- HfO2 (Pca21), Mg on Hf's site next to Ta on Hf's site, charge -2, spin 1/2, about C1 symmetry, nucleus: O with 2 Hf at 2.04 to 2.11 Å and 1 Ta at 2.13 Å, 2.13 Å from the atom with the most spin: r²SCAN on HSE06 geometries (remark: the electron may be partly the host's own; in a test radical the isotropic part was over 25% off the all-electron value) ¹⁷O hyperfine coupling (A$_{xx}$ + A$_{yy}$ + A$_{zz}$)/3 -7.10 MHz, ¹⁷O dipolar hyperfine coupling T (A∥ = a$_{iso}$ + 2T) -3.41 MHz